Simulation summary

[DFT (PBE)] MoPt2-type Ni2V (remark: doubtful: it includes the strain energy of another functional's geometry): E_f = -0.23 eV/atom
[MACE-MPA-0 (machine-learned potential)] VTeSe in P3m1, sheet, 1 layer (remark: doubtful: it includes the strain energy of another functional's geometry): E_f = -0.53 eV/atom
[DFT-LDA] Bi2GeS2Te2 in R3m, #160, nanosheet, 1 ML (remark: doubtful: it includes the strain energy of another functional's geometry): E_f = -0.23 eV/atom
[rev-vdW-DF2] Li3Al2 in R-3m (remark: doubtful: it includes the strain energy of another functional's geometry): E_f = -0.21 eV/atom
[WC] Br3CsZr in P63/mmc, #194 (remark: doubtful: it includes the strain energy of another functional's geometry): E_f = -1.68 eV/atom
[DFT-LDA] Ge2NiPt in P21/m, #11: E_f = -0.40 eV/atom
[DFT (PBE)] ordered Mg0.375Cd0.125Hg0.25Zn0.25Te in C2, #5: E_f = -0.53 eV/atom
[PBE+D3(BJ)] Pt3SSe5 in Cm, #8: E_f = -0.38 eV/atom
[MACE-MPA-0 (machine-learned potential)] ordered BiSbSe1.5S1.5, nanosheet: E_f = -0.31 eV/atom
[SevenNet-l3i5 (machine-learned potential)] Ca4Zr4S11O in P1: E_f = -1.83 eV/atom
[DFT (PBE)] CaHgP in P-62m, #189: E_f = -0.55 eV/atom
[MACE-MPA-0 (machine-learned potential)] TiSi in Cmmm: E_f = -0.54 eV/atom [experimental value: TiSi (Pnma): formation enthalpy = -39.2 kcal/mol (298 K)]
[DFT (PBE)] GaAl2As3 in Immm (remark: doubtful: it includes the strain energy of another functional's geometry): E_f = -0.14 eV/atom
[DFT (PBE)] Pb4SOSeTe in P2/m: E_f = -0.50 eV/atom
[PET-MAD-S 1.6+D3(BJ) (machine-learned potential)] GaGe2Te2Tl in R3m, #160: E_f = -0.17 eV/atom
[PET-OMat-S (machine-learned potential)] CdNi2Br6 in C2/m (remark: doubtful: it includes the strain energy of another functional's geometry): E_f = -0.66 eV/atom